DFT results

When Sn₂SeTe₃ in Pm (with the lattice vectors of Pt₂SeTe₃) is calculated with r2SCAN, the avg. NN distance rNN is 2.798 Å and the mean distance between the tin site and the 6 closest atoms is 2.848 Å.

We ran GLLB-SC on ZnCd₂WN₄ in Pc (biaxially strained by -0.75% in the (001) plane) and found that its calculated lowest direct band-gap energy E_dir is 2.798 eV.

When Na₃V₆N₁₁ in P4bm (under uniaxial strain of -3% in the [100] direction) is calculated with r2SCAN, the me* is 1.87 m_0.

When Na₂HfVO₄ in P4/mmm is calculated with PBEsol, the V/N is 10 Å^3/atom.

We ran PBEsol on TaNbP2 in Pc (-1% biaxial strain in the (001) plane) and found that its V/N is 15 Å^3/atom.

When TaNb₆P₇ in P-6m2 is calculated with PBE, the V/N is 16 Å^3/atom.

When Mg₃GeO₄ in Cm is calculated with rev-vdW-DF2 (remark: without LO-TO splitting), the ω_max(Γ) is 602 cm^-1.

We ran PBE+D3(BJ) on InAl₃P₂As₂ in Pm (biaxially strained by +0.8% in the (001) plane) and found that its V/N is 23 Å^3/atom.

We ran PBE on SnGeO₄ in I4₁md and found that its harmonic mean of the directional hole effective masses is 1.436 m_0.

We ran rVV10 on AlBAs2 in P-6m2 and found that its theoretical density is 3.194 g/cm3, its avg. NN distance rNN is 2.210 Å, its cell length a is 3.827 Å and its mean distance between the arsenic site and the 3 closest atoms is 2.210 Å.

When RbAgIn₂Br₈ in P-1 (external pressure of 2 GPa) is calculated with GLLB-SC, the me* is 0.41 m_0.

We ran PBEsol on AuAl2Bi2 in C2/c (+1% uniaxial strain along [001]) and found that its N(E) within ~0.2 eV of EF is 0.368 states/eV per atom, its elastic strain energy is 0.777 meV/atom and its uniaxial normal stress (compression negative) is 0.744 GPa.

When Cd5S3SeTe in Imm2 is calculated with PBE, the calculated Eg is 0.4 eV.

When CdMn5S6 in C2/m is calculated with PBE (remark: not the ground state), the mean distance between the sulfur site and the 6 closest atoms is 2.602 Å.

We ran mBJ on Cu₂ScAlO₄ in P2/m (remark: doubtful) and found that its harmonic mean of the directional hole effective masses is 1.529 m_0.

We ran PBEsol on an atomically thin sheet of CdPb₅O₆ (in-plane uniaxial ε = -0.5%, ⊥ shortest lattice translation) and found that its cell length a is 4.274 Å, its lattice parameter b is 11.42 Å, its avg. NN distance rNN is 2.246 Å, its vertical distance between the top and bottom atoms is 2.490 Å, its shortest Pb–neighbor distance in the first coordination shell is 2.267 Å and its largest Pb–ligand distance in the first coordination shell is 2.376 Å.